First-principles data

According to PW91, the (11-20) surface of Ga2AlSb3 (P3m1) (6.6 Å film) has an EA of 4.46 eV.

According to SevenNet-l3i5 (machine-learned potential), the Au$_{Ag}$ defect (site 1 of 5) in Ag$_{5}$CuSn$_{2}$ (Pm) (site fraction 1/20) has an energy of substitution of -0.15 eV.

At the LAK level, ReSTe (F-43m) (remark: doubtful: it includes the strain energy of another functional's geometry) shows a formation energy per atom of -0.38 eV atom⁻¹.

At the PBEsol level, a vanadium dopant on a Ti site in HfTiC (Cmmm) (site fraction 1/8) shows an energy of substitution of 0.32 eV.

According to LDA, Sc$_{3}$AlIn$_{2}$N$_{6}$ (C2/m) has an a-axis length of 9.924 Å, a unit-cell edge length b of 4.429 Å, a unit cell dimension c of 6.271 Å, a density ρ of 6.050 g/cm^3, a mean NN distance of 2.146 Å and a conventional unit cell angle β of 108.7 deg.

At the LDA level, AlGa2N3 (Cmc21) shows an atomic volume of 10.9 Å³/atom.

At the PBEsol level, a (100)-oriented ordered Cd$_{0.6}$Hg$_{0.4}$Se surface (I-4m2) (d$_{slab}$ = 4.3 Å) shows a mean NN distance of 2.569 Å, a film thickness (nucleus to nucleus) of 2.737 Å and a shortest interatomic distance of 2.562 Å.

According to PBEsol, FeAg$_{3}$ (Pm-3m) (remark: not the ground state) has a formation energy per atom of 0.39 eV atom⁻¹.

According to r2SCAN, the (100) surface of PtAuSn8 (C222) (6.4 Å film) has a calculated band gap E$_{g}$ of 0.00 eV.

At the PBEsol level, a (010)-oriented KY$_{2}$AgO$_{4}$ surface (C2/m) (d$_{slab}$ = 6.8 Å) shows an ionisation energy of 4.10 eV.

According to optB88-vdW, Ta substituting for Nb in NbH (I4/mmm) (1 in 16) (remark: doubtful: it includes the strain energy of another functional's geometry) has an energy of substitution of -0.02 eV.

According to PBEsol, the Ni$_{Ag}$ defect (next to 1 Br and 3 Cl) in ordered AgCl$_{0.5}$Br$_{0.5}$ (P3m1) (site fraction 1/18) (remark: doubtful: the moment doesn't fit the electron count, so bands are partly filled on this k-mesh) has a calculated maximum gap around the Fermi energy of 0.536 eV and a calculated energy gap between occupied and unoccupied states of 0.000 eV.